Simulation summary

crystal  space group  system  method  remark  specific surface energy [J m-2]
InSc2Y2N5  I4/mmm  (110) face, 4.7 Å film  r2SCAN+rVV10  doubtful: it includes the strain energy of another functional's geometry  1.3